First-principles data

crystal & space group & case & expt. & method & result \\
\hline
Li3(N3)Cl2 & C2/m & compare: mixture & - & DFT-PBEsol & PBEsol equilibrium volume 13.80 A^3/atom; PBEsol formation energy -1.029 eV per atom \\
NbO2F & Cc & - & NbO2F (cubic, Pm-3m): density = 4 g/cm³ (298 K) & r2SCAN+rVV10 & mass per unit volume 4.31 g/cm^3; formation energy ΔEcp relative to the most competing phases 98 meV per atom; cohesion energy 6.30 eV per atom \\
K2ThV2O8 & R-3m & - & - & DFT-PBEsol & calculated band-gap energy 3.72 eV \\
O2Zr & P42/nmc & - & band gap = 5.8 eV (tetragonal) & DFT (r2SCAN) & calculated band-gap energy 4.60 eV \\
RbTlTeO3 & P21/c & - & - & r2SCAN+rVV10 & modulus of rigidity (G) 7.9 GPa; modulus of elasticity in tension 21 GPa \\
AsPt3Tl & P4mm & - & - & DFT (r2SCAN) & phonon contribution to the resistivity at room temperature along the best-conducting axis 16.36 μΩ cm \\
As3FHg2 & C2/c & - & - & hybrid DFT (HSE06) & calculated minimum direct band gap 1.71 eV \\
B2BaO6Sn & R-3 & - & static permittivity = 8.5 (ceramic, commercial LTCC product) & DFT (r2SCAN) & ε(0) 10.1 \\